DFT results

Sulfur-site silicon (SiS) in sphalerite (zinc sulfide) was studied in r²SCAN (remark: this charge state isn't settled), where its closest silicon–zinc distance, charge state +2 equals 2.28 Å and its Si off-site displacement, q = +2 equals 1.44 Å.